DFT results

## monoclinic HfO₂ (space group P2₁/c), substitutional Ca on the Hf site, net spin 0 μB at charge 0 and 1 μB at charge -1, in a metastable form at charge -1
DD-r2SCAN results
remark: one charge is never the lowest (negative U); such values missed their lab check
relaxation energy (charge -1, from the geometry of charge 0): 4.43 eV